DFT results

compound	system	method	remark	result
decomposition of adsorbed Ru(acac)(CO)2 to adsorbed Ru(CO)2 and adsorbed acetylacetonate on the (0001) surface of ruthenium	acac: acetylacetonate	harmonic transition-state theory on rev-vdW-DF2	this method missed its lab check on barriers	log10 k_fwd (s⁻¹) at 200 °C 4.8; log10 k_fwd (s⁻¹) at 300 °C 6.5; log10 k_fwd (s⁻¹) at 400 °C 7.7; base-10 logarithm of the per-site reverse rate constant in s⁻¹ at 300 °C and unit coverages 7.5
reaction Mo(cyclo[CCHCHCHCHCH])* → Mo* + cyclo[CCHCHCHCHCH]* on Mo(321) precovered with 7.2 C per nm²	1.11 nm² surface supercell	harmonic transition-state theory on RPBE//rev-vdW-DF2	the surface itself rearranges; the layer rearranges into a higher form than its reference, and a lower one may exist; the barrier may be far too high, as the path may not begin at the reactant's lowest pose	log10 k_fwd (s⁻¹) at 200 °C 2.8; log10 k_fwd (s⁻¹) at 300 °C 4.8; log10 k_fwd (s⁻¹) at 400 °C 6.2; base-10 logarithm of the per-site reverse rate constant in s⁻¹ at 300 °C and unit coverages 2.4
the reaction O3* → O2* + O* on Rh(211)	-	harmonic transition-state theory on RPBE//rev-vdW-DF2	it probably has a faster way to split; no saddle, as the path falls straight to the products	log10 k_fwd (s⁻¹) at 200 °C 6.2; log10 k_fwd (s⁻¹) at 300 °C 7.2; log10 k_fwd (s⁻¹) at 400 °C 7.8; base-10 logarithm of the per-site reverse rate constant in s⁻¹ at 300 °C and unit coverages -15.6; log10 γ at 300 °C, γ = reaction probability per gas-surface collision 0.0